{"compound": "amorphous HfO2 with 6.7×10¹⁴ OH/cm²", "system": "reaction HfCl4 → HfCl3* + Cl* at a full inhibitor layer of methanethiol (bound by MeSH + OH* → CH3S* + H2O; 3.3 per nm²), 1.19 nm² periodic slab, gas held at 10 Pa", "method": "transition-state theory on ωB97M-V//r²SCAN+rVV10", "remark": "not checked against measurements; from a constrained structure, not a true saddle; one patch of a glass that a learned potential made; the constraint may raise the top; with estimated vibrations", "log10 of the rate constant of the reaction from the adsorbed state in s⁻¹ (250 °C)": 4.9}
{"compound": "bare TiN(100)", "system": "reaction C2F3O2* + H2 → CF3COOH + H* at a full inhibitor layer of CF3COOH (bound by CF3COOH → C2O2F3* + ½ H2; 5.6 per nm²), 1.78 nm² cell", "method": "optB88-vdW//r²SCAN+rVV10", "remark": "r2SCAN+rVV10 missed its lab check on layers' densities and losses", "reaction energy (from the separated reactants to the adsorbed products) [eV]": 1.58, "reaction energy (from the separated reactants to the separated products) [eV]": 2.93, "desorption energy of the gaseous product [eV]": 1.35}
{"compound": "amorphous SiO2 with 4.1×10¹⁴ OH/cm²", "system": "reaction C6H6O3P* + H* → C6H6 + HO3P* at a full inhibitor layer of phenylphosphonic acid (bound by PhPO3H2 + OH* → PC6H6O3* + H2O; 3.4 per nm²), surface cell area 1.45 nm²", "method": "transition-state theory on r²SCAN+rVV10", "remark": "this method missed its lab check on layers' densities and losses; one patch of a glass that a learned potential made; other bonds change too; the loss may only thin the layer; the slab has a lower form; with estimated vibrations", "log10 of the net rate per site in s⁻¹, ignoring competing reactions (150 °C)": -25.1, "log10 of the net rate per site in s⁻¹, ignoring competing reactions (250 °C)": -17.9, "log10 of the net rate per site in s⁻¹, ignoring competing reactions (350 °C)": -12.9, "log10 of the net rate per site in s⁻¹, ignoring competing reactions (450 °C)": -9.4}